| Formula | Symmetry | Case | Method | Remark | Result |
|---|---|---|---|---|---|
| non-crystalline In–Ga–Zn oxide with [In]:[Ga]:[Zn] = 3:1:1 | - | In atom (with a share of the trapped electrons; neighbours O at 2.13, 2.13 and 2.18 Å; nearest metal Ga at 2.60 Å; 2.73 Å from the defect) at interstitial H (charge -1; as a hydroxyl; nearest metals In at 2.7 Å, In at 2.7 Å, In at 2.7 Å, In at 2.8 Å and Ga at 3.1 Å) | DFT (r2SCAN) | not checked against measurements; a learned potential made the glass; metals trap two of the electrons, and in HSE06 such forms are almost never as stable as charge +1; includes a lasting rearrangement of the glass; without the cell's charged background, about 0.2 eV higher per unit of positive charge; with the core hole its sign may differ | initial-state In 1s core-level shift (CLS) from the mean In binding energy in the defect-free film 0.56 eV; ΔEB(In 1s, initial state) with respect to the same site in the defect-free cell 0.57 eV |
| the reaction Ni(EtCp)2(g) + 2 SiH2I2(g) → NiSi2(s) + 2 cyclo[C(CHCH3)CHCHCHCH](g) + 3 H2(g) + 2 I2(g) | - | - | r²SCAN+rVV10//rev-vdW-DF2 | this method missed its lab check, putting depositions too far uphill | ZPE-uncorrected reaction energy (electronic energies only) 3.63 eV; Gibbs free energy change at 200 °C for gaseous reactants and products each at 1 bar 0.95 eV; Gibbs free energy change at 300 °C for gaseous reactants and products each at 1 bar 0.47 eV; Gibbs free energy change at 400 °C for gaseous reactants and products each at 1 bar -0.01 eV |
| water attack facilitated by HF(aq) on the SiN_x model cluster Si(OH)3-NHSiH3 with rupture of the Si–N bond | - | explicit solvation by 3 further H2O, 1 mol dm⁻³ etchant, by an associative mechanism | B3LYP-D4/C-PCM | this method missed its lab check; another of the molecules may react from a side branch more easily; ωB97M-V's Si-N barriers are far below those from measured etch rates | Gibbs free energy rise ΔG (25 °C, between the two barrier-defining points of ωB97M-V) 49.8 kJ/mol |
| NiSi | Pnma | randomly placed Ru atoms on Ni sites, 3.1 per 100 lattice sites, or 6% of the Ni sites | DFT (PBEsol) | - | Fermi-level DOS per atom 0.27 states/(eV atom) |
| initially bare rutile GeO2(110), after replacing 8.4 O per nm² by 2 F each | - | removal of one surface atom as GeF4(g), 1.07 nm² cell | rev-vdW-DF2//r²SCAN+rVV10 | not checked against measurements; an upper bound; sensitive to the slab's thickness | E_removal (easiest site found, any ligands from the surface) 0.86 eV |
| CH3O adsorbed on Ir(111) precovered with 1.9 (MeCp) per nm² | - | 1.61 nm² cell | rev-vdW-DF2 | this method missed its lab check on clean surfaces; the clean surface's cell may differ in width | change in E_ads with respect to the pristine surface (positive = less strongly bound) 0.00 eV |
| bare amorphous HfO2 | - | C atom (in C5H7O2; bonded to 3 H and C; one of 2 alike) of reacted acetylacetone (enol) (split into C5H7O2 (on Hf) and H (on O)), coverage 0.84 per nm² | r²SCAN ΔSCF on r²SCAN+rVV10 geometries | not checked against measurements; one small patch, and a learned potential made the glass; other products may be lower | C 1s BE shift relative to the free Hacac molecule (C bonded to 3 H and C), 2-atom average -0.05 eV; initial-state part of the C 1s shift (relative to C bonded to 3 H and C in gaseous Hacac, a mean over 2 such atoms) 0.99 eV; final-state (screening) part of the C 1s shift (relative to C bonded to 3 H and C in gaseous Hacac, a mean over 2 such atoms) -1.04 eV |
| o-Hf0.5Zr0.5O2(100) on a-SiO2 | - | Zr atom (bonded to 6 O at 2.04 to 2.30 Å and 1 Si at 2.76 Å; 2.1 Å from the defect's centre; 1.3 Å into the orthorhombic Hf0.5Zr0.5O2 from the interface) at an O vacancy (charge -2; 0.4 Å into the orthorhombic Hf0.5Zr0.5O2 from the interface) in a stack | r²SCAN ΔSCF on HSE06 geometries | atoms' shifts narrowly missed their lab check; one small model of the interface; the alloy is an ordered stand-in | Zr 3d binding-energy shift relative to the defect-free orthorhombic Hf0.5Zr0.5O2 mean line -1.62 eV |
| Ru on an interfacial Si site (coincidence interface, Si-terminated CoSi2(111) / β-Si3N4(0001)) | - | 0.49 nm² of interface per solute atom, surface cell ratio 4:1, relative rotation 0°, residual Si3N4 strain -1.2% / -1.2% | DFT (r2SCAN) | this method missed its lab check; an idealized interface, with no sites tried inside the Si3N4; depends on the coverage, as the cell is narrow; the fracture surfaces are metastable | change in ideal work of separation per segregant atom, Rice-Wang thermodynamic model, segregant on the CoSi2 fracture surface (negative if embrittling) -0.27 eV; solute effect on work of separation, ΔW_sep per unit area, solute on the CoSi2 cleavage surface -0.09 J/m2 |
| V_Al defect in the interface region of Al2O3 on Al0.25Ga0.75N(0001) | - | in Al0.25Ga0.75N, 3.4 Å from interface 1 (Al0.25Ga0.75N (0001), Ga face, against Al2O3), 4 N neighbours | hybrid DFT (HSE06) | one site in one model; this method missed its lab check | -1/-2 trap level above the valence band edge of amorphous Al2O3 2.09 eV; thermodynamic transition level (-1/-2), energy below the conduction band minimum of amorphous Al2O3 3.35 eV; thermodynamic charge transition level ε(-2/-3) referenced to the Al0.25Ga0.75N valence band maximum 2.49 eV; conduction band minimum of Al0.25Ga0.75N minus the (-2/-3) charge transition level 1.22 eV; -2/-3 trap level above the valence band edge of amorphous Al2O3 2.70 eV; thermodynamic transition level (-2/-3), energy below the conduction band minimum of amorphous Al2O3 2.73 eV |
| amorphous In-Zn oxide (In:Zn = 1:1) | - | Zn atom (bonded to 4 O; 3.53 Å from the defect) at interstitial H (charge -1; as H on metal; nearest metals In at 1.9 Å, In at 2.0 Å, In at 2.6 Å, In at 3.2 Å and In at 3.5 Å) | LAK on r²SCAN geometries | such values missed their lab check; a learned potential made the glass; usually not the lowest form at this charge | ⁶⁷Zn C_Q 18.6 MHz |
| aqueous SiF3-N(CH3)2 | - | before any attack on the bond shown by the dash | B3LYP-D4/C-PCM | - | Si–N distance to the leaving group 1.660 angstrom |
| hydroxylated α-Al2O3(0001) (15.3 bridging OH/nm²) | - | band of the twist of CH2 bonded to C and Si (mixed with the rock of CH3 bonded to C; one mode per cell) at the reacting site after the step O-H* + Si(nPr)Cl3 → O-Si(nPr)Cl2* + HCl, cell area 1.4 nm² | r²SCAN+rVV10 | such values missed their lab check in r2SCAN+rVV10; the product may have lower forms | wave number (harmonic) 1026 1/cm; ω_harm (D in place of H) 754 1/cm |
| adsorbate-free Pt(111) | - | surface Pt atom (bonded to 9 Pt, and to C of the adsorbate; 0.2 Å above the adsorbate-free surface's top heavy atom) beside the adsorbed product of the step GaMe3 → GaMe2* + Me*, surface coverage 0.94 nm⁻² | RPBE ΔSCF on r²SCAN+rVV10 geometries | its lab check passed, but had no case like this; the program warned about the relaxation's electronic state; the product may have lower forms | EB(Pt 4f7/2) (EF = 0, calibrated to one experimental line) 71.44 eV; Pt 4f7/2 binding energy shift relative to the substrate peak 0.38 eV |
| monoclinic ZrO2 | - | N(O)–Al(Zr) complex, charge +3, spin 1/2, on the O site with 3 Zr at a mean 2.09 Å, about C1 symmetry, nucleus: O with 1 N at 1.35 Å and 2 Zr at 2.19 to 2.31 Å, 1.35 Å from the atom with the most spin | DD-PBE0 on HSE06 geometries | - | isotropic ¹⁷O hyperfine constant A_iso -10.2 MHz; anisotropic part b of the ¹⁷O hyperfine interaction (A∥ = a_iso + 2b) -20.8 MHz; CQ(¹⁷O) -12.7 MHz; net spin within the atom's Voronoi cell 0.112 electrons |
| surface reaction CH3CH(CH3)OH_ads → CH3CH(CH3)O_ads + H_ads on Ru(0001) with 2.9 × 10¹⁴ cm⁻² of preadsorbed CH2CHCH2 | - | surface cell area 1.02 nm² | rev-vdW-DF2 | - | O-H bond length in the transition state (breaking bond) 1.42 angstrom; absolute value of the transition-state imaginary frequency, frozen slab 1043 1/cm; q_Bader(ads) at the TS -0.40 e; ZPE difference between transition state and initial state -0.23 eV |
| aq. Br2 oxidation of InCl2(H2O)-AsH2 (In-As bond, InAs cluster model) | - | 3 extra explicit H2O, [etchant] = 1 M, multistep oxidation, not the lowest path found | r²SCAN-D4/SMD//B3LYP-D4 | this method missed its lab check; rough, as a constrained structure stands in for a saddle; the metal has fewer neighbors than in many solids, so may react far more easily than its film; the metal may hold too few waters; ωB97M-V's barriers on metals are below measured ones | ΔG‡ at 25 °C (maximum rise in G from the reactants or any prior minimum) 14.1 kJ/mol |
| rock-salt MgO | - | Ti(Mg)–B(Mg) complex, charge +2, spin 1/2, about C1 symmetry, nucleus: Mg with 6 O at 2.07 to 2.24 Å, 2.94 Å from the atom with the most spin | hybrid DFT (HSE06) | the isotropic part lacks core polarization | isotropic HFCC of magnesium-25 -0.57 MHz; anisotropic ²⁵Mg hyperfine coupling constant b (A∥ = a + 2b) -0.17 MHz |
| InP | F-43m | P primary knock-on atom (PKA), E_PKA = 15.7 eV, one run, T = 0 K, 144 atoms, CN = 4 (In), initial velocity along [0.17 -1 0.01], 48° off the PKA→bonded neighbor vector, impact parameter b = 1.7 Å to In 4.6 Å ahead | r²SCAN molecular dynamics | - | time of maximum E_pot 139.8 fs; displacement of the primary knock-on atom from its lattice site at maximum potential energy 6.02 angstrom; closest approach between any two indium atoms in the cell 2.67 angstrom; minimum In–P distance reached in the cell 1.96 angstrom; closest approach between any two phosphorus atoms in the cell 1.84 angstrom |
| zinc-blende SiC | - | La(C) defect, net charge +3, off-centre La in the optimised geometry | PBEsol (partly with r²SCAN force constants) + T-matrix | not checked against measurements; the defect's scattering is probably a little low; a charged defect's resonance can depend on the cell's size; from a small supercell, whose images affect the defect strongly | lowest resonance frequency of phonon scattering from scattering phase shifts, sharp and broad resonances alike 2.8 THz |
| IrAl | Pm-3m | vacancy-mediated Ge diffusion, occupying the Al lattice site, associated with a missing Al atom | DFT (r2SCAN) | this method missed its lab check; the ideal crystal is unstable in this method; an upper bound | Q at fixed vacancy concentration 2.11 eV |
| wurtzite GaN | P63mc | N(i)–Sc(Ga) complex, charge 0, spin 1/2, about C1 symmetry, nucleus: Ga with 4 N at 1.92 to 1.94 Å, 2.75 Å from the atom with the most spin | PBEsol on HSE06 geometries | the isotropic part lacks core polarization | isotropic hyperfine parameter a(⁶⁹Ga) 171 MHz; b(⁶⁹Ga) (axial hf term, A∥ = a + 2b) 18.9 MHz |
| Cu | Fm-3m | Mn-Ti pair (Mn on Cu's site and Ti on Cu's site), 108-site supercell | PBEsol on rescaled r²SCAN geometries | the same calculation in r2SCAN missed its lab check on indium's pairs in Cu and Ag | binding energy of the lowest-energy configuration found (positive = attractive) 0.044 eV |
| B on Ru's site in amorphous Ru50Ti50 | - | mean over sites | PBEsol on r²SCAN geometries | not checked against measurements; a learned potential made the glass; the glass settled further at some sites | site-substitution energy against elemental bulk B and Ru 0.45 eV |